DFT results

bare W(110), reaction Al(iBu)3 → Al(iBu)2* + iBu* (Al(iBu)3 = triisobutylaluminium) at a full inhibitor layer of butanethiol (bound by BuSH → C4H9S* + ½ H2; 6.1 per nm²), less one molecule per cell,, 1.48 nm² cell, gas at 10 Pa | transition-state theory on rev-vdW-DF2//r2SCAN+rVV10 (remark: not checked against measurements; from a constrained structure, not a true saddle; the final products' energy is unknown; the inhibitors move aside, over an unknown barrier; the reference layer relaxed to a lower form; with estimated vibrations) | log10 of the net turnover frequency in s⁻¹ at 150 °C, neglecting competing reactions -75.4 | log10 of the net turnover frequency in s⁻¹ at 250 °C, neglecting competing reactions -61.7 | log10 of the net turnover frequency in s⁻¹ at 350 °C, neglecting competing reactions -52.4
a-HfO2 slab with 6.7 surface OH per nm², GaCl3 adsorbed, 1.19 nm² periodic slab model | transition-state theory on optB88-vdW//r2SCAN+rVV10 (remark: not checked against measurements; includes a surface proton's move; one patch of a glass that a learned potential made) | Arrhenius parameter E_a of molecular desorption at 250 °C 2.10 eV | decadic logarithm of the molecular desorption rate constant in s⁻¹ at 150 °C -7.7 | decadic logarithm of the molecular desorption rate constant in s⁻¹ at 250 °C -2.9 | decadic logarithm of the molecular desorption rate constant in s⁻¹ at 350 °C 0.3 | decadic logarithm of the molecular desorption rate constant in s⁻¹ at 450 °C 2.6
bare TiN(100), bis(N,N'-diisopropylacetamidinato)manganese adsorbed on a full inhibitor layer of aniline (bound by aniline → C6H6N* + ½ H2; 4.5 per nm²), less one molecule per cell,, 1.78 nm² cell | rev-vdW-DF2//r2SCAN+rVV10 (remark: not checked against measurements) | molecular adsorption energy (negative if bound) -0.79 eV
amorphous SiO2 with 4.1 OH per nm², reaction [C6H5O]* + HfCl4 → Cl* + [C6H5O]HfCl3 at a full inhibitor layer of phenol (bound by phenol + OH* → C6H5O* + H2O; 4.1 per nm²), less one molecule per cell,, 1.45 nm² cell, gas at 10 Pa | transition-state theory on r2SCAN+rVV10 (remark: not checked against measurements; an unconfirmed saddle; one patch of a glass that a learned potential made; the slab has a lower form; with estimated vibrations) | log10 of the net turnover frequency in s⁻¹ at 150 °C, neglecting competing reactions -9.6 | log10 of the net turnover frequency in s⁻¹ at 250 °C, neglecting competing reactions -8.0 | log10 of the net turnover frequency in s⁻¹ at 350 °C, neglecting competing reactions -6.9
clean Pt(111) surface, reaction Ru(dmpd)2 → Ru(dmpd)* + dmpd* (Ru(dmpd)2 = bis(2,4-dimethylpentadienyl)ruthenium), 1.07 nm² periodic slab model | r2SCAN+rVV10 (remark: this method missed its lab check on barriers; a higher saddle may lie on the way; an unconfirmed saddle; its electronic state is in doubt) | apparent barrier (transition state vs. separated reactants) -1.19 eV
bare Cu(100), tricarbonyl(trimethylenemethane)ruthenium adsorbed on a full inhibitor layer of (dimethylamino)trimethylsilane (bound by SiMe3(NMe2) → SiC5H14N* + ½ H2; 2.0 per nm²), less one molecule per cell,, 1.01 nm² cell | r2SCAN+rVV10 (remark: not checked against measurements) | molecular adsorption energy (negative if bound) -1.50 eV
O-Ru(EtCp)*-modified a-Al2O3 (7.2 OH per square nanometre), the chemisorbed product of O-H* + Ru(EtCp)(dmpd) → O-Ru(EtCp)* + Hdmpd, H2 adsorbed, at a gas pressure of 10 Pa, in a 1.11 nm² simulation cell | transition-state theory on ωB97M-V//r2SCAN+rVV10 (remark: not checked against measurements; a bond of the adsorbed molecule is much longer than in the gas; one patch of a glass that a learned potential made; the slab has a lower form) | log10 of the equilibrium fractional coverage by the intact molecule at 250 °C, ignoring reactions -9.4
clean Ru(0001) surface, bis(cyclopentadienyl)nickel adsorbed on a full inhibitor layer of aniline (bound by aniline → C6H6N* + ½ H2; 1.9 per nm²), less one molecule per cell,, 1.57 nm² periodic slab model | r2SCAN+rVV10 | shortest C–Ru distance between the molecule and the surface (C in the molecule, Ru in the surface) 2.18 angstrom | shortest Ni–Ru distance between the molecule and the surface (Ni in the molecule, Ru in the surface) 2.37 angstrom | height of the precursor's Ni relative to the undisturbed layer's topmost non-H atom -0.3 angstrom | net Bader charge of the adsorbed molecule -0.84 e
H-covered Si0.5Ge0.5(100)-(2×1) in which both atoms of every dimer carry one H each, reaction Si-H* + RuO4 → Si-(RuO4·H)*, 1.22 nm² periodic slab model | optB88-vdW//r2SCAN+rVV10 (remark: r2SCAN+rVV10 missed its lab check on barriers; a lower, reacted state exists; one random arrangement of the alloy) | activation energy from the adsorbed state 0.04 eV